Computed values

Crystal; Symmetry; System; Functional; N(E) within ~0.4 eV of EF [states/eV per atom]
molybdenum tungsten sulfide MoW₂S₉; Cmmm; P = 4 GPa; r2SCAN; 0.547